Simulation summary

Calculations on a (11-20) slab of trigonal IrCo4Ag3 intermetallic in P3m1, no. 156 (4.0 Å thick layer) with r²SCAN yield a mean nearest-neighbor separation of 2.481 Å, a film thickness measured between the outermost atomic centers of 2.985 Å and a minimum nearest-neighbour distance of 2.229 Å. Calculations on a (010) slab of monoclinic La2Fe2Al2C (lanthanum iron aluminum carbide) in C2/m, no. 12 (4.2 Å thick layer) with LDA yield a near-Fermi-level density of states (DOS, window half-width ≈ 0.2 eV) of 0.785 states/eV per atom. With HISS, we obtain for a neutral Si monovacancy (site 2 of 6) in triclinic C2Ge5Si6Sn in P1, no. 1 (28-site supercell) a near-Fermi-level density of states (DOS, window half-width ≈ 0.4 eV) of 0.146 states/eV per atom. With PBEsol+D3, we obtain for neutral interstitial P in monoclinic AsGa3P2 in C2/m, no. 12 (supercell size: 36 atoms, reference: pure elements) (remark: doubtful: it includes the strain energy of another functional's geometry) a ΔE_f of 2.51 eV. With r²SCAN, we obtain for Al3GaPSb3 in Pm an enthalpy of mixing ΔH_mix from the R3m end members Ga4PSb3 and Al4PSb3 of 15.92 meV per atom. Calculations on a (11-20)-cut slab of TiAuAl intermetallic (thickness ≈ 9 Å, In substituted for the outermost Al) with LDA yield an electron work function of 4.77 eV. Calculations on monoclinic Pt5S2Se2 in Pc, no. 7 with MS-PBEl yield a near-Fermi-level density of states (DOS, window half-width ≈ 0.4 eV) of 0.304 states/eV per atom. With AM05, we obtain for Ca substituting for Y (next to 6 Ag and 4 Au) in Y2AuAg3 in P4mm (1 in 8) (remark: doubtful: it includes the strain energy of another functional's geometry) a ΔE_sub of 0.48 eV. Calculations on Ir substituting for Co (site 1 of 2) in YCo3O6 in C2/m (1 in 9) with r2SCAN+rVV10 yield a ΔE_sub of 2.50 eV. Calculations on tetragonal SrAg2Te2 (strontium silver telluride) in I4/mmm, no. 139 with HISS yield a calculated lowest direct band-gap energy E_dir of 1.548 eV and a hole effective mass (harmonic mean over directions) of 0.416 m_0. Calculations on Ag replacing Bi (6-fold site) in pilsenite (Bi4Te3) (1 out of 16) with r2SCAN0 (remark: doubtful) yield a calculated occupied-unoccupied gap of 0.000 eV. Calculations on a neutral Nb monovacancy (site 2 of 5) in monoclinic Ta3Nb5P8 (tantalum niobium phosphide) in Cm, no. 8 (32-site supercell) with GGA-PBEsol yield a near-Fermi-level density of states (DOS, window half-width ≈ 0.4 eV) of 0.398 states/eV per atom. Calculations on orthorhombic Pb2CdSe3 (lead cadmium selenide) in Immm, no. 71 with r²SCAN yield a lattice parameter along the a axis of 4.215 Å, a lattice parameter b of 6.106 Å, a c-axis lattice parameter of 12.73 Å, a mass per unit volume of 7.739 g/cm³, a mean nearest-neighbor separation of 2.918 Å and an average distance between Se and its 6 nearest neighbours of 3.015 Å. Calculations on a (110)-cut slab of ScHf3Pt2 intermetallic (film thickness ~8 Å, plane indexed on the ordered lattice, Y replacing the outermost Sc atoms) with GGA-PBEsol yield a calculated energy band gap of 0.00 eV. Calculations on Bi replacing Se (site 2 of 2) in monoclinic CdCu2SSe3Sn in Cm, no. 8 (1 out of 12) with MACE-MPA-0 (machine-learned potential) yield a ΔE_sub of 1.41 eV. Calculations on Ga replacing Sn in hexagonal Pt2SnSi2 (platinum tin silicide) in P6_3/mmc, no. 194 (1 out of 8) with r²SCAN yield a lattice parameter along the a axis of 4.042 Å, a c-axis lattice parameter of 12.34 Å, a ⟨d⟩ from the doped site to its 6 NNs of 2.726 Å and a change in average atomic volume of -0.864 %.